Q: What does HSE give for Al₄Ge₂LaNi in R-3m?
A: The K0 is 90 GPa.